DFT results

Compound & Space group & Case & Functional & Remark & Result & experiment \\
\hline
Ag2 Ge1 Hg1 S1 Se2 Te1 & P1, no. 1 & - & DFT-r2SCAN & - & volumetric mass density 6.227 g cm⁻³; mean NN distance 2.441 Å; cell parameter a 5.993 Å; b 5.995 Å; unit-cell edge length c 7.295 Å; mean bond length at the S site for 4-fold coordination 2.535 Å & - \\
HfTaAsP & P63mc & - & DFT-r2SCAN & - & volumetric mass density 10.88 g cm⁻³; mean NN distance 2.542 Å; cell parameter a 3.687 Å; unit-cell edge length c 12.07 Å; average Ta-site bond length (6 nearest neighbors) 2.588 Å & - \\
cubic dimagnesium silicide & - & -1.2% uniaxial strain along [001] & DFT-HSE06 & - & volumetric mass density 2.026 g cm⁻³; mean NN distance 2.733 Å; minimum first-shell coordination distance d_min of Si 2.733 Å; largest Si–ligand distance in the first coordination shell 2.733 Å; average strain perpendicular to the loading direction 0.198 % & unstrained Mg2Si (Fm-3m): density = 1.94 g/cm³ (300 K) \\
Cd3HgS3Te & P3m1 & - & DFT-r2SCAN & - & volumetric mass density 5.679 g cm⁻³; mean NN distance 2.587 Å; cell parameter a 4.286 Å; unit-cell edge length c 14.00 Å; average Hg-site bond length (4 nearest neighbors) 2.591 Å & - \\
Bi5 Ga2 Sb1 Sn2 Zn2 & C2, no. 5 & - & DFT-r2SCAN & - & volumetric mass density 6.945 g cm⁻³; mean NN distance 2.735 Å; cell parameter a 6.460 Å; b 19.18 Å; unit-cell edge length c 6.463 Å; β (conventional cell) 90.60 ° & - \\
Al1 Rh2 Ta1 & P4/mmm, no. 123 & - & DFT-r2SCAN & - & volumetric mass density 11.90 g cm⁻³; mean NN distance 2.626 Å; cell parameter a 2.885 Å; unit-cell edge length c 6.936 Å; average Rh-site bond length (13 nearest neighbors) 2.778 Å & - \\
Ag5Sn & P2/m & - & DFT-r2SCAN & - & volumetric mass density 9.969 g cm⁻³; mean bond length at the Sn site for 12-fold coordination 2.972 Å & - \\
Mn2FePb & F-43m & - & DFT-r2SCAN & not the ground state & volumetric mass density 9.305 g cm⁻³; mean NN distance 2.786 Å; cell parameter a 6.433 Å; average Pb-site bond length (8 nearest neighbors) 2.786 Å & - \\
In1 Ir2 Ta1 & I4/mmm, no. 139 & - & DFT-r2SCAN & - & volumetric mass density 17.43 g cm⁻³; mean NN distance 2.802 Å; cell parameter a 4.146 Å; unit-cell edge length c 7.541 Å; average Ta-site bond length (12 nearest neighbors) 2.845 Å & - \\
In2 Pd1 & Fm-3m, no. 225 & - & DFT-r2SCAN & - & volumetric mass density 8.538 g cm⁻³; mean NN distance 2.769 Å; cell parameter a 6.394 Å; average In-site bond length (4 nearest neighbors) 2.769 Å & - \\
ilmenite magnesium metastannate & - & - & DFT-r2SCAN & - & volumetric mass density 5.623 g cm⁻³; mean NN distance 2.040 Å; cell parameter a 5.266 Å; unit-cell edge length c 14.09 Å; mean bond length at the Sn site for 6-fold coordination 2.085 Å & a = 5.234 Å (rhombohedral) \\
Ag1 Mg1 O4 V1 & I-4, no. 82 & - & DFT-r2SCAN & - & volumetric mass density 3.830 g cm⁻³; mean NN distance 1.840 Å; cell parameter a 4.925 Å; unit-cell edge length c 8.833 Å; average Mg-site bond length (4 nearest neighbors) 1.941 Å & - \\